Simulation summary

| Compound | Space group | System | Theory | Result |
|---|---|---|---|---|
| Ca2Zn5O7 | R3m, rhombohedral | - | PBE | hole mass (harmonic mean over directions) 0.915 m_e |
| BiAlSb2Te6 | R3m, rhombohedral | - | LDA | volume 30.3 Å³/atom |
| In4Se3S | P3m1 | - | PBE+D3(BJ) | volume 28.4 Å³/atom |
| Sc4YN5 | I4/mmm, tetragonal | under uniaxial strain of -1% in the [001] direction | PBEsol | mean transverse strain 0.203 % |
| TiVO4 | Imm2, orthorhombic | - | r2SCAN | density of states within about 0.2 eV of the Fermi level 0.191 states/eV per atom; largest spin moment on one atom 0.830 μB |
| CaPd5 | P6/mmm, hexagonal | - | MACE-MPA-0 (machine-learned potential) | elastic constant C44 42.87 GPa; Poisson's ratio (Hill average) 0.311; longitudinal speed of sound in a polycrystal 4.381 km/s; transverse speed of sound in a polycrystal 2.294 km/s; elastic Debye temperature 288.2 K |
| Nb5P6 | P63/mcm | +1.5% biaxial strain in the (0001) plane | rVV10 | density of states within about 0.4 eV of the Fermi level 0.533 states/eV per atom; energy relative to the unstrained cell 4.806 meV/atom; mean in-plane stress, positive in tension 2.995 GPa |
| MgZnIn4O8 | F-43m | - | PW91 | calculated smallest direct gap 1.671 eV |
| Ag2TiMoO6 | P4/mmm, tetragonal | - | PBEsol+U | volume 11.7 Å³/atom |
| Ba3Al2In2 | Immm, orthorhombic | - | PET-MAD-S 1.6 (machine-learned potential) | formation energy -0.45 eV/atom |
| BaCo2AsPO8 | R3, rhombohedral | -2% equibiaxial strain in (0001) | LDA | largest spin moment on one atom 2.545 μB |
| W4N3 | I4/mmm, tetragonal | - | LDA (VWN) | calculated band gap 0.00 eV |